Computed values

Crystal & Space group & System & Theory & Remark & Result \\
\hline
HfO₂ (hafnia) & Pca2₁ & Zr(Hf)–Si(Hf) pair, charge +1, spin 1/2, about C1 symmetry, nucleus: Si with 6 O at 1.78 to 1.87 Å, part of the defect, 1.78 Å from the atom with the most spin & DD-PBE0 on HSE06 geometries & the electron may be partly the host's own & Voronoi spin population of the atom -0.013 electrons \\
ordered Hf₀.₅Zr₀.₅O₂ & Pc & v(O)–La(Hf) pair, polar orthorhombic phase, Hf and Zr in alternate (001) planes, charge -2, spin 1/2, on the O site with 2 Hf and 1 Zr at a mean 2.11 Å, about C1 symmetry, nucleus: Zr with 6 O at 2.05 to 2.38 Å, 5.06 Å from the atom with the most spin & HSE06 & - & Voronoi spin population of the atom 0.002 electrons; s contribution to the site's PAW-sphere spin magnetisation -0.003 electrons \\
zinc-blende gallium arsenide & F-43m & v(As)–Zn(Ga) pair, charge +1, spin 1/2, about Cs symmetry, nucleus: Ga with 3 As at 2.45 to 2.46 Å, with the most spin & DD-PBE0 on HSE06 geometries & this charge is never the stable one & Voronoi spin population of the atom 0.363 electrons \\
4H-silicon carbide & - & Ti(Si)–Be(Si) pair, 4H polytype, charge -1, spin 1/2, on the hexagonal site of Si and the quasi-cubic site of Si, about C1 symmetry, nucleus: Si with 4 C at 1.86 to 1.90 Å, 1.86 Å from the atom with the most spin, the 2nd highest in isotropic coupling's size of 3 such & r2SCAN on HSE06 geometries & - & Voronoi spin population of the atom 0.002 electrons \\
baddeleyite (zirconium dioxide) & - & Pd(Zr) center, charge -3, spin 1/2, about C1 symmetry, nucleus: Zr with 7 O at 1.96 to 2.31 Å, 3.69 Å from the atom with the most spin & DD-PBE0 on HSE06 geometries & - & Voronoi spin population of the atom 0.009 electrons \\
zinc-blende gallium phosphide & - & Mg(Ga)–Cd(Ga) pair, charge -1, spin 1/2, about Cs symmetry, nucleus: P with 4 Ga at 2.35 to 2.37 Å, 3.75 Å from the atom with the most spin, mean of 2 alike & PBEsol on HSE06 geometries & - & Voronoi spin population of the atom 0.018 electrons \\
bixbyite yttria & - & F(O)–Ca(Y) pair, charge -1, spin 1/2, on the Y site with 6 O at a mean 2.28 Å, about C1 symmetry, nucleus: Y with 6 O at 2.27 to 2.34 Å, 3.83 Å from the atom with the most spin & r2SCAN on HSE06 geometries & - & Voronoi spin population of the atom 0.116 electrons \\
silicon-I & - & Tiᵢ center, charge 0, spin 1, about C3v symmetry, nucleus: Si with 4 Si at 2.35 to 2.42 Å and 1 Ti at 2.75 Å, 2.75 Å from the atom with the most spin, mean of 3 alike & DD-PBE0 on HSE06 geometries & the ground state is unsure & Voronoi spin population of the atom 0.093 electrons \\